First-principles data

At the r²SCAN level, Ca3LaGaSb4 (P-43n) shows a magnetic moment of 0.0 Bohr magnetons per atom.

At the r2SCAN+U level, cubic WMn₃O₆ (Pa3̄, No. 205) shows a magnetic moment of 0.0 Bohr magnetons per atom.

At the r2SCAN+rVV10 level, monoclinic MgSi₂Se₅ (C2/m, No. 12) shows a magnetic moment of 0.0 Bohr magnetons per atom.

At the r²SCAN level, NaFeGeO4 (Pnma) shows a magnetic moment of 0.0 Bohr magnetons per atom.